When monoclinic AlGaO$_2$S$_2$Zn (C2, #5) ((001) biaxial strain, ε = +1%) is calculated with DFT-PBEsol, the frequency of the lowest Γ-point optical mode (negative values denote imaginary frequencies) is 105.8 cm^-1. We ran PET-MAD-S 1.6 (machine-learned potential) on B19 PdTi ((100) biaxial strain, ε = -1.2%) and found that its frequency of the lowest Γ-point optical mode (negative values denote imaginary frequencies) is 93.96 cm^-1. When orthorhombic GeLi$_2$PbS$_2$Se$_2$ (Fmm2, #42) is calculated with PET-OMAD-S (machine-learned potential), the frequency of the lowest Γ-point optical mode (negative values denote imaginary frequencies) is 10.34 cm^-1. We ran DFT-r2SCAN on orthorhombic Li$_3$PSe$_4$ (Pmn2$_1$, #31) and found that its frequency of the lowest Γ-point optical mode (negative values denote imaginary frequencies) is 43.47 cm^-1. When tetragonal HgNScZr$_2$ (P4/mmm, #123) is calculated with DFT (LDA), the frequency of the lowest Γ-point optical mode (negative values denote imaginary frequencies) is 104.5 cm^-1. When tetragonal Hf$_2$RuZr (P4mm, #99) is calculated with optPBE-vdW, the frequency of the lowest Γ-point optical mode (negative values denote imaginary frequencies) is 93.53 cm^-1. When MoPtTe4 (P-3m1) is calculated with rVV10, the frequency of the lowest Γ-point optical mode (negative values denote imaginary frequencies) is 28.44 cm^-1. When cubic BO$_4$Ta (F$\bar{4}$3m, #216) is calculated with HSEsol, the frequency of the lowest Γ-point optical mode (negative values denote imaginary frequencies) is 44.59 cm^-1. When hexagonal As$_4$Mg$_3$P$_2$Sr$_3$ (P$\bar{6}$2m, #189) is calculated with DFT-PBEsol, the frequency of the lowest Γ-point optical mode (negative values denote imaginary frequencies) is 41.44 cm^-1. When tetragonal AgI$_2$Tl (I4/mcm, #140) (at 1 GPa) is calculated with DFT-PBEsol, the frequency of the lowest Γ-point optical mode (negative values denote imaginary frequencies) is 22.29 cm^-1. When hexagonal InFeO3 (P63/mmc) (at 9 GPa) is calculated with DFT-PBEsol (remark: not the ground state; doubtful), the frequency of the lowest Γ-point optical mode (negative values denote imaginary frequencies) is 82.77 cm^-1. When ramsdellite-type O$_2$Ti (at 5 GPa) is calculated with HISS, the frequency of the lowest Γ-point optical mode (negative values denote imaginary frequencies) is 73.00 cm^-1. We ran DFT-r2SCAN on tetragonal Mn$_8$Pd (I4/mmm, #139) (fixed PdNi$_8$ cell) (remark: doubtful: a missing or small moment may come from starting with too little spin, or none) and found that its frequency of the lowest Γ-point optical mode (negative values denote imaginary frequencies) is 115.7 cm^-1. When rhombohedral ordered Cd$_{0.75}$Zn$_{0.25}$Se (R3m, #160) (at 2 GPa) is calculated with DFT-r2SCAN, the frequency of the lowest Γ-point optical mode (negative values denote imaginary frequencies) is 24.85 cm^-1. When tetragonal Cd$_3$S$_4$Sr (P4/mmm, #123) is calculated with DFT-PBEsol, the frequency of the lowest Γ-point optical mode (negative values denote imaginary frequencies) is 33.97 cm^-1. We ran PET-OMat-S (machine-learned potential) on V2MoCr (F-43m) (+3% biaxial strain in the (001) plane) and found that its frequency of the lowest Γ-point optical mode (negative values denote imaginary frequencies) is 208.1 cm^-1. We ran PET-OMat-S (machine-learned potential) on PtSn (P63/mmc) (on the lattice of TiSn) and found that its frequency of the lowest Γ-point optical mode (negative values denote imaginary frequencies) is 46.68 cm^-1. When trigonal Cl$_6$Cs$_2$Zr (P$\bar{3}$m1, #164) is calculated with DFT-r2SCAN, the frequency of the lowest Γ-point optical mode (negative values denote imaginary frequencies) is 43.44 cm^-1. We ran DFT-PBEsol on Ta4W5 (P-3m1) and found that its frequency of the lowest Γ-point optical mode (negative values denote imaginary frequencies) is 105.0 cm^-1, its phonon-induced electrical resistivity parallel to the basal plane at 300 K is 4.767 μΩ·cm, its c-axis resistivity due to electron-phonon scattering at 300 K is 5.884 μΩ·cm, its electron-phonon coupling constant λ is 0.237 and its electron mean free path λ (300 K) is 16.84 nm. We ran PBEsol+D3 on rhombohedral KLaS$_2$ (R$\bar{3}$m, #166) (+3% uniaxial deformation along [1$\bar{1}$00]) and found that its frequency of the lowest Γ-point optical mode (negative values denote imaginary frequencies) is 95.21 cm^-1. We ran DFT-r2SCAN on rhombohedral BiMgSbSn (R3m, #160) and found that its frequency of the lowest Γ-point optical mode (negative values denote imaginary frequencies) is 28.39 cm^-1. We ran MACE-MPA-0 (machine-learned potential) on tetragonal AlPdRh$_2$ (P4/mmm, #123) and found that its frequency of the lowest Γ-point optical mode (negative values denote imaginary frequencies) is 92.12 cm^-1. When orthorhombic Al$_2$NP (Pmn2$_1$, #31) is calculated with PET-MAD-S 1.6 (machine-learned potential), the frequency of the lowest Γ-point optical mode (negative values denote imaginary frequencies) is 133.7 cm^-1, the lattice thermal conductivity at 300 K, averaged over x, y and z is 36.82 W/mK and the average κ$_L$ at 300 K (isotopically pure) is 36.82 W/mK. We ran MACE-MPA-0 (machine-learned potential) on hexagonal C$_2$SeTeZr$_4$ (P$\bar{6}$m2, #187) and found that its frequency of the lowest Γ-point optical mode (negative values denote imaginary frequencies) is 79.74 cm^-1. When MgCdZn2S4 (P-42m) (+2% biaxial strain in the (001) plane) is calculated with DFT-r2SCAN, the frequency of the lowest Γ-point optical mode (negative values denote imaginary frequencies) is 72.36 cm^-1. We ran rev-vdW-DF2 on orthorhombic AlIn$_3$P$_3$Sb (Pmm2, #25) and found that its frequency of the lowest Γ-point optical mode (negative values denote imaginary frequencies) is 59.96 cm^-1. We ran HSE06+D3 on orthorhombic Sb$_2$Se$_3$ ((100) biaxial strain, ε = -1%) and found that its frequency of the lowest Γ-point optical mode (negative values denote imaginary frequencies) is 15.97 cm^-1. When Cs2CaSe2 (Ibam) is calculated with DFT-PBEsol, the frequency of the lowest Γ-point optical mode (negative values denote imaginary frequencies) is 28.77 cm^-1, the mean high-frequency relative permittivity is 3.844 and the orientationally averaged refractive index in the long-wavelength limit is 1.961. When rhombohedral F$_6$GaSc (R$\bar{3}$, #148) is calculated with PET-MAD-S 1.6 (machine-learned potential), the frequency of the lowest Γ-point optical mode (negative values denote imaginary frequencies) is 102.0 cm^-1. When rhombohedral Cd$_4$P$_2$RbSb (R$\bar{3}$m, #166) is calculated with DFT-PBEsol, the frequency of the lowest Γ-point optical mode (negative values denote imaginary frequencies) is 28.96 cm^-1. When rhombohedral Cd$_7$S$_4$Se$_3$ (R3m, #160) is calculated with Stillinger-Weber (force field), the frequency of the lowest Γ-point optical mode (negative values denote imaginary frequencies) is 34.14 cm^-1. We ran DFT-PBEsol on orthorhombic Ca$_2$O$_4$Pt (Cmmm, #65) and found that its frequency of the lowest Γ-point optical mode (negative values denote imaginary frequencies) is 117.1 cm^-1, its mean high-frequency relative permittivity is 4.369 and its orientationally averaged refractive index in the long-wavelength limit is 2.090.